Simulation summary

Formula	Symmetry	Method	Remark	Result
BeSiAsP(013)	I212121	r2SCAN+rVV10	-	surface energy γ 1.34 J/m2
NaCuO	I4/mmm	r2SCAN+U	-	net spin moment 0.00 μB/atom
Ba2CaSeO6	Fm-3m	r2SCAN meta-GGA	-	crystallographic density Dx 5.89 g/cm3; ΔE vs. competing phases -58 meV per atom; atomisation energy per atom 4.95 eV per atom
Sr3NiV12O32	Cm	r2SCAN+U	-	formation energy per atom -2.50 eV per atom
LiCoSn4	I4/mcm	r2SCAN+rVV10	the magnetic order is undecided	largest atomic magnetic moment 0.69 μ_B; Js 0.00 T; absolute DOS spin polarization at EF 0.00 %; energy change from FM to the most stable non-FM ordering -2 meV per magnetic atom
NdZnGe	P63/mmc	r2SCAN meta-GGA	-	G 57 GPa; Young's modulus 139 GPa
Bi5Pt2O12	C2/m	r2SCAN meta-GGA	-	calculated E_gap 0.00 eV
YAlC(110)	Cmcm	r2SCAN+D4	-	surface energy γ 1.52 J/m2